Within PBEsol, YTaN₂O (P2₁/c) is found to have an arithmetic mean of the Voigt and Reuss shear moduli of 97.81 GPa, a polycrystalline Young's modulus (Hill) of 254.0 GPa, a VRH Poisson's ratio of 0.299, a vL (polycrystal) of 6.333 km s⁻¹ and a polycrystalline shear wave velocity of 3.393 km s⁻¹.
Within r2SCAN, Mo2WGe2 (P4/mbm) is found to have a density of 11.40 g/cm³, a nearest-neighbor distance averaged over all atoms of 2.564 angstrom, a unit-cell edge length a of 6.829 angstrom, a cell parameter along the c axis of 3.256 angstrom and an average nearest-neighbor distance at the 6-coordinate Mo site of 2.585 angstrom.
Within PET-OMat-S (machine-learned potential), TaV5O12 (C2/m) is found to have a bulk modulus of 224 GPa.
Within r2SCAN+D3(BJ), C₆H₂Br₂N₂O (P2₁2₁2₁) is found to have a minimum optical phonon frequency ω_min at the Γ point (imaginary modes negative) of 17.16 cm-1.